Simulation summary

rev-vdW-DF2 predicts that an ordered monolayer of the carboxylic acid C12H24O2 (R-COOH → RCOO* + H*, R = undecyl, H* on a surface anion) on clean GaN(10-10) surface (4.06 molecules per nm², 2 per cell) (remark: this kind of calculation missed its lab check; such tilts were far too large) has a mean polar angle of the tail axes w.r.t. the surface normal of 42 deg.
rev-vdW-DF2 predicts that an ordered monolayer of the thiol C7H8S (R-SH → RS* + H*, R = benzyl, H* on a surface anion) on bare AlN(10-10) (4.32 molecules per nm², 2 per cell) (remark: this kind of calculation missed its lab check; such tilts were far too large) has a mean polar angle of the tail axes w.r.t. the surface normal of 18 deg.